Crystal; Symmetry; System; Method; Total magnetic moment per cell [μ_B]; Largest atomic spin magnetic moment [μ_B]
KNaGdTaO5; P4/nmm; S substituting for O (4-fold site), 1 in 20; DFT-PBEsol; 28; 6.869